Simulation summary

## GeMnSe4 (space group P2/m), (100)-layered antiferromagnetic order
LDA results
remark: doubtful: it includes the strain energy of another functional's geometry
total energy relative to the ferromagnetically initialized calculation: -18.85 meV per Mn atom